Simulation summary

polar o-phase (Pca21) HfO2 (001) film with 6 layers of metal ions and vacuum on both sides, polarization along c, 1×2 surface cell, positive and negative polar surfaces bearing 2 OH⁻ and 2 H⁺ respectively, Be-doped (1 on Hf sites, with 1 O vacancy, per 52 Å² cell), dopants in the surface cation layer on the negative side / PBEsol on r2SCAN+rVV10 geometries (remark: the same calculation in r2SCAN+rVV10 missed its lab check; includes a lasting rearrangement of the host; the doped film is only metastable with the dopants in the middle) / segregation energy from the film's middle (negative if favorable): -1.964 eV per Be